Calculated properties

Compound	Space group	System	Functional	Result
ordered PbS0.25Se0.75	Pmm2	-	DFT-r2SCAN	cell volume per atom 28.6 Å3/atom
InGa3N4	P3m1	+0.5% biaxial strain in the (0001) plane	GFN1-xTB (tight binding)	cell volume per atom 14.0 Å3/atom
Hf4CN3	Cmmm	+1% biaxial strain in (001), no Poisson relaxation	DFT-r2SCAN	average DOS within approximately ±0.2 eV of the Fermi level 0.266 states/eV per atom
Ti3Al3C5	P63/mmc	-	DFT-PBE	average DOS within approximately ±0.4 eV of the Fermi level 0.132 states/eV per atom